{"formula": "Sc₃Te₄", "sg": "C2/m, #12", "xc": "r2SCAN+rVV10", "remark": "metallic, and in good metals electrons carry most of the heat", "K/G": 1.66, "longitudinal sound velocity vL [km s⁻¹]": 4.09, "speed of sound (transverse waves) [km s⁻¹]": 2.37, "average sound velocity [km s⁻¹]": 2.63, "Debye temperature [K]": 256, "minimum lattice thermal conductivity [W/m·K]": 0.53}
{"formula": "MgPd3B", "sg": "C2", "xc": "DFT-r2SCAN", "ħω_p (intraband, unscreened) [eV]": 3.59, "minimum principal-axis bare plasma energy ħω_p,min [eV]": 3.06, "plasmonic figure of merit −ε′/ε″ at 633 nm": 0.25, "solar absorptance of an opaque sample [%]": 41, "daylight transmittance of a 10 nm film [%]": 27, "width of the photon-energy range with hyperbolic dispersion [eV]": 0.00}
{"formula": "La₄CoSn", "sg": "C2/m, #12", "xc": "DFT-r2SCAN", "modulus of hydrostatic compression [GPa]": 39.4}
{"formula": "Ca₄BiNSe", "sg": "Cmcm, #63", "xc": "r2SCAN+rVV10", "N quadrupolar coupling constant CQ (absolute value) [MHz]": 0.841, "frequency of the uppermost N NQR line [MHz]": 0.631, "main component Vzz of the EFG tensor at Se [×10²¹ V/m²]": -3.08, "EFG asymmetry (Se)": 0.34}
{"formula": "Hf₂Cr₃Si", "sg": "R-3m, #166", "xc": "DFT-r2SCAN", "plasma frequency ωp [eV]": 2.60, "root-mean-square Fermi velocity [×10⁵ m/s]": 2.16, "resistivity–mean free path product (ρλ) [×10⁻¹⁶ Ω m²]": 17.7, "lowest Drude plasma frequency [eV]": 2.54, "largest principal plasma frequency [eV]": 2.63, "best-axis ρλ [×10⁻¹⁶ Ω m²]": 16.8}
{"formula": "LiVCl₃", "sg": "C2/m, #12", "xc": "r2SCAN+U", "a-axis hole mass mh,a [m_e]": 14, "hole effective mass perpendicular to the ab plane [m_e]": 15, "hole eff. mass (b direction) [m_e]": 42}
{"formula": "BaMg9Pt2", "sg": "I41/amd", "xc": "DFT-r2SCAN", "electron occupation of the 5p subshell per barium atom": 6.0, "DOS-weighted average of E − EF over occupied Ba 5p states [eV]": -13.95, "electron occupation of the 5d subshell per platinum atom": 9.5, "DOS-weighted average of E − EF over occupied Pt 5d states [eV]": -3.25}
{"formula": "CrCo₂GaC", "sg": "P4/mmm, #123", "xc": "DFT-r2SCAN", "μ_Cr [Bohr magnetons]": 1.61, "μ_Co [Bohr magnetons]": 0.96, "μ_Ga [Bohr magnetons]": -0.09, "μ_C [Bohr magnetons]": -0.10}
{"formula": "C₁₉H₁₉NS", "sg": "P2₁, #4", "xc": "DFT-r2SCAN", "r2SCAN band gap without spin-orbit coupling [eV]": 3.09}
{"formula": "AgHgNiF₆", "sg": "C2/c, #15", "xc": "r2SCAN+U shifted to the HSE06 gap", "b-axis refractive index at 589 nm": 1.88, "RI at 589 nm (close to the ab-plane normal)": 1.96, "589 nm refractive index along an indicatrix axis inclined at 6° to a": 2.20}
{"formula": "C₁₀H₁₆CdN₂O₄S₄", "sg": "P-1, #2", "xc": "r2SCAN+rVV10", "calculated rate of change of the minimum vertical gap with the natural logarithm of volume [eV]": 0.85, "modulus of hydrostatic compression [GPa]": 14.2}
{"formula": "CaSc3Se4", "sg": "Cmmm", "xc": "DFT-r2SCAN", "perceptual lightness L*": 43, "CIELAB a*": 42, "CIELAB yellow-blue coordinate b*": 6, "CIELAB chroma C*": 42}